When Mo5CoRh6 [Immm] is calculated with r2SCAN, the computed bandgap is 0.00 eV.
When ScTi2 [P-62m] is calculated with r2SCAN, the orbital-resolved DOS at E_F for Sc 3d (eV⁻¹ per Sc atom) is 0.48 and the orbital-resolved DOS at E_F for Ti 3d (eV⁻¹ per Ti atom) is 0.65.
When Sc2Ni3Si [P6_3/mmc] is calculated with r2SCAN, the interband imaginary permittivity ε″ at 3 eV is 13 and the interband imaginary permittivity ε″ at 5 eV is 7.0.
We ran r2SCAN on Rh5GaSn2 [Pbam] and found that its V/N is 15.2 Å3/atom.